Simulation summary

Q: What does DFT-PBEsol give for the band of the bend of CH bonded to two C (the 6th highest in wavenumber of 8 such; one mode per cell) at the reacting site after the step O-H* + SiPh(OMe)3 → O-SiPh(OMe)2* + MeOH on low-cristobalite SiO2(101) (single-silanol coverage: 4.9 nm⁻²) (A_cell = 1.6 nm²) (remark: not checked against measurements; another conformer than in r2SCAN+rVV10; the product may have lower forms)?
A: The surface-normal component of the infrared intensity per cell is 0.0 km/mol.